Simulation summary

Crystal  Symmetry  Method  Theoretical band gap [eV]
boron oxyfluoride (BOF)  Cm  HSE06  9.00